DFT results

| compound | symmetry | system | method | remark | defect formation enthalpy with the Fermi energy at midgap [eV] |
|---|---|---|---|---|---|
| As3Cd2Ge2P | C2 | point defect In_Cd, at the chemical potential limit most favorable to the defect | r2SCAN+rVV10 with HSE06 band edges | - | 0.20 |
| BCl2O3RbZn2 | R32 | point defect V_Cl, at the chemical potential limit most favorable to the defect | r2SCAN with HSE06 band edges | - | 0.53 |
| BiScO3 | R3c | O vacancy, in the growth that favours it most | r2SCAN with HSE06 band edges | further charges may be stable | 1.66 |
| coesite (O2Si) | C2/c | point defect Cu_i, at the chemical potential limit most favorable to the defect | r2SCAN with HSE06 band edges | - | 3.24 |
| CdCu2GeS2Se2 | Fmm2 | point defect V_Se, at the chemical potential limit most favorable to the defect | r2SCAN with HSE06 band edges | further charges may be stable | 1.31 |
| O10Si3SrY2 | P-1 | point defect V_O, 2i site, fractional coordinates 0.03, 0.71, 0.04, growth regime where this defect forms most readily | r2SCAN with HSE06 band edges | - | 1.25 |
| Ag4Ge2HgS7 | Cc | point defect F_S, 4a site (0.39, 0.19, 0.61), most favorable growth conditions for the defect | r2SCAN with HSE06 band edges | - | 0.41 |
| Cs2H12N6Sn | P-3 | point defect Ba_Cs, assuming phase equilibrium with the bulk decomposition products | r2SCAN+rVV10 with HSE06 band edges | - | -0.20 |
| O3SnSr | Imma | point defect Co_Sn, at the chemical potential limit most favorable to the defect | r2SCAN with HSE06 band edges | further charges may be stable; The perfect crystal gains by a distortion that a defect or a carrier set off in another calculation, so it is probably unstable at 0 K, and these numbers are for the undistorted form | 1.49 |
| Ta2O3(TeO3)2 | P21/c | Tb on Te's site, site 4e at 0.46 0.06 0.83, in the growth that favours it most | r2SCAN with HSE06 band edges | - | 1.99 |
| Ca3MgO4 | Cmmm | point defect Li_Mg, at the chemical potential limit most favorable to the defect | r2SCAN with HSE06 band edges | further charges may be stable | -0.94 |
| double perovskite La2O6PtZn | - | point defect V_La, at the chemical potential limit most favorable to the defect | r2SCAN with HSE06 band edges | further charges may be stable | 1.94 |